Calculated properties

Task: estimate the result of a mean-field microkinetic model on r²SCAN+rVV10//rev-vdW-DF2 (worse than guessing on published processes) for thermal ALD of Rh on Rh(211) from Rh(EtCp)(cod), then NH3 (doses: 10 Pa for 2 s then 100 Pa for 10 s, with 5 s purges, cod: 1,5-cyclooctadiene) (remark: this model missed its lab check; every site acts as a step edge in the model; the precursor already loosens a ligand as it lands; the model has no sink for the precursor's carbon, so any that stays limits growth; the slab's lower magnetic state isn't used; self-limited growth).
Answer: net Rh growth per cycle (400 °C) 1.1 atoms/nm²